Computed values

compound; space group; case; method; result
(203) orthorhombic CuRhTa surface; Pnma, No. 62; -; r²SCAN; electron work function 4.65 eV
Sn2VO3(BO3); P21; -; r2SCAN+rVV10; ΔEf -2.07 eV per atom
zeolite Li-ABW (LiAlSiO4·H2O); -; -; HSE; computed bandgap energy 6.67 eV
La2Co2In; Cmmm; -; r²SCAN; net magnetic moment μ 0.00 μ_B/atom
In2Cr2O7; Cc; -; r²SCAN; "density 6.24 g/cm3; energy above the convex hull of competing phases 81 meV per atom; atomisation energy per atom 4.83 eV per atom"
trigonal Sn2BaS2; P-3m1, No. 164; -; r2SCAN+rVV10; V/N 34.4 Å³/atom
trigonal Zn2Ru6CrV3; P-3m1, No. 164; double counting: fixed, bands: pbesol, kelvin: 600; PBEsol+DMFT at 600 K with a fixed double counting; percentage of magnetic-ion-derived states at the poorer edge of the DMFT gap Eg, reported as 0 if Eg is zero or set by a wide band 0.00 %
(11-20) trigonal chromium(III) telluride surface; P-31c, No. 163; -; r²SCAN; specific surface energy 0.59 J m⁻²